Computed values

formula	space group	case	theory	remark	result
HP3-silicon disulfide	-	Si_{S}	DD-RSH-CAM	further charges may be stable	ε(2+/4+) − E_v 0.87 eV; E_c − ε(2+/4+) 4.03 eV; ε(+/2+) − E_v 1.45 eV; E_c − ε(+/2+) 3.46 eV; ε(0/+) − E_v 1.88 eV; E_c − ε(0/+) 3.03 eV
tetragonal praseodymium oxytelluride	I4/mmm, no. 139	O_{Te}	r2SCAN with HSE06 band edges	4f levels left out	ε(0/2+) − E_v 0.59 eV; E_c − ε(0/2+) 1.77 eV
2H-WS2	P63/mmc	S vacancy	r2SCAN+rVV10 with HSE06 band edges	-	ε(-/0) − E_v 1.16 eV; E_c − ε(-/0) 0.42 eV
wurtzite GaN	P63mc	Al on Ga's site next to interstitial N	HSE06	-	ε(2+/3+) − E_v 0.12 eV; E_c − ε(2+/3+) 3.08 eV; ε(+/2+) − E_v 0.33 eV; E_c − ε(+/2+) 2.87 eV; ε(0/+) − E_v 1.92 eV; E_c − ε(0/+) 1.28 eV